{"compound": "clean Cu(111)", "system": "reaction HfCl4 → HfCl3* + Cl* at a full inhibitor layer of (dimethylamino)dimethyl(octyl)silane (bound by SiMe2(nOct)(NMe2) → SiC12H28N* + ½ H2; 1.3 per nm²), 1.48 nm² cell", "method": "r²SCAN+rVV10", "remark": "the inhibitors move aside, over an unknown barrier", "TS bond length of the reacting Hf–Cl pair [Å]": 3.29, "TS bond length of the reacting Cl–Cu pair [Å]": 2.37}
{"compound": "clean C54-TiSi2(001) surface", "system": "reaction HfCl4 → HfCl3* + Cl* at a full inhibitor layer of (dimethylamino)trimethylsilane (bound by SiMe3(NMe2) → SiC3H9* + C2H6N*; 1.3 per nm²), 1.57 nm² cell", "method": "r²SCAN+rVV10", "remark": "the inhibitors move aside, over an unknown barrier; the slab has a lower form", "TS bond length of the reacting Hf–Cl pair [Å]": 3.33, "TS bond length of the reacting Hf–Ti pair [Å]": 3.19, "TS bond length of the reacting Cl–Ti pair [Å]": 2.44}